First-principles data

Formula & System & Theory & Remark & Result \\
\hline
amorphous HfO2 with 6.7 OH per nm² & reaction OctPO3H2* → OctPO3H2 at a full inhibitor layer of octylphosphonic acid (bound by OctPO3H2 + OH* → PC8H17O3* + H* + H2O; 5.0 per nm²), 1.19 nm² cell & transition-state theory on ωB97M-V//r2SCAN+rVV10 & r2SCAN+rVV10 missed its lab check on layers' densities and losses; from a constrained structure, not a true saddle; one patch of a glass that a learned potential made; with estimated vibrations & Arrhenius activation energy for the forward reaction (250 °C) 0.53 eV; base-10 logarithm of the forward rate constant in s⁻¹ at 250 °C 8.4 \\
bare TiN(100) & reaction CHO2* + H2 → HCOOH + H* at a full inhibitor layer of HCOOH (bound by HCOOH → CHO2* + ½ H2; 5.6 per nm²), 1.78 nm² cell & optB88-vdW//r2SCAN+rVV10 & r2SCAN+rVV10 missed its lab check on layers' densities and losses & energy of the adsorbed products relative to the separated reactants 1.67 eV; overall energy change of reaction from isolated reactants to isolated products 2.84 eV; E_des of the gaseous product 1.17 eV \\
a-Si3N4 with 4.3 NH2/nm² and 4.3 NH/nm² & Si(NCO)4 adsorbed, 1.16 nm² cell, gas at 10 Pa & transition-state theory on HSE06-D3(BJ)//r2SCAN+rVV10 & not checked against measurements; one patch of a glass that a learned potential made; the slab has a lower form & base-10 logarithm of the equilibrium fractional coverage of the intact adsorbate at 250 °C, without reactions -5.8 \\
clean Cu(111) & reaction Ru(EtCp)2 → C14H17Ru* + H* (by C-H scission; Ru(EtCp)2 = bis(ethylcyclopentadienyl)ruthenium) at a full inhibitor layer of imidazole (bound by imidazole → C3H3N2* + ½ H2; 6.1 per nm²), less one molecule per cell,, 1.48 nm² cell, gas at 10 Pa & transition-state theory on r2SCAN+rVV10 & not checked against measurements; assumes that the H is carried off; with estimated vibrations & log10(net TOF / s⁻¹) at 150 °C, without competing reactions -15.9; log10(net TOF / s⁻¹) at 250 °C, without competing reactions -13.0; log10(net TOF / s⁻¹) at 350 °C, without competing reactions -11.0 \\
Si-H-terminated α-cristobalite SiO2(101) (4.9 groups/nm²) & reaction Mo(CO)6 → Mo(CO)5* + CO, 1.63 nm² cell & r2SCAN+rVV10 & the saddle may be that of another motion & dTS(Mo–O) of the bond formed in the reaction 3.01 Å; dTS(Mo–C) of the bond cleaved in the reaction 3.28 Å; lower bound on the imaginary frequency of the transition state 59 cm⁻¹; zero-point energy difference between the transition state and the separated reactants -0.03 eV \\
OH-terminated a-MoO3 (4.1 OH/nm²) as a model for molybdenum native oxide & reaction [C5H4N]H* + MoO2Cl2 → [C5H4N]MoO2Cl* + HCl at a full inhibitor layer of pyridine (bound by pyridine → C5H4N* + H*; 2.0 per nm²), 1.46 nm² cell & rev-vdW-DF2//r2SCAN+rVV10 & not checked against measurements; a structure isn't fully relaxed; from a constrained structure, not a true saddle; its electronic state is in doubt; one patch of a glass that a learned potential made & activation energy from the adsorbed state 1.24 eV \\
ruthenium (0001) surface with an ordered (2×2) oxygen adlayer in hcp hollows at 1/4 monolayer coverage & reaction Ru(EtCp)2 → C14H17Ru* + H* (by C-H scission, on the surface's metal atoms; Ru(EtCp)2 = bis(ethylcyclopentadienyl)ruthenium) at a full inhibitor layer of aniline (bound by aniline → C6H6N* + ½ H2; 4.0 per nm²), 1.76 nm² cell, gas at 10 Pa & transition-state theory on optB88-vdW//r2SCAN+rVV10 & not checked against measurements; with estimated vibrations & Arrhenius activation energy of the reaction from the adsorbed state at 250 °C 1.94 eV; base-10 logarithm of the unimolecular rate constant from the adsorbed state in s⁻¹ at 250 °C -4.7; log10 of the back-reaction rate constant in s⁻¹ at 250 °C 8.0; decadic logarithm of the reaction probability per incident molecule at 250 °C -15.8 \\
clean W(110) & reaction MoCl5 → MoCl4* + Cl* at a full inhibitor layer of pinacolborane (bound by HBpin → BC6H12O2* + ½ H2; 2.7 per nm²), 1.48 nm² cell & r2SCAN+rVV10 & not checked against measurements; from a constrained structure, not a true saddle; the inhibitors move aside, over an unknown barrier; the top may be a constrained point on the way into the layer & energy of the transition state with respect to the separated reactants -1.15 eV; shift of the transition-state energy by the inhibitor, inhibited less uninhibited surface, each at its best site 5.60 eV \\
wurtzite CoO(0001) with 5.7 bridging OH per nm² (a model of native cobalt oxide) & (cyclopentadienyl)tris(dimethylamido)hafnium adsorbed, 1.40 nm² cell & rev-vdW-DF2//r2SCAN+rVV10 & not checked against measurements; includes a rearrangement of the surface; this method nearly closes the oxide's gap & adsorption energy for molecular (undissociated) adsorption, negative if favourable -1.30 eV \\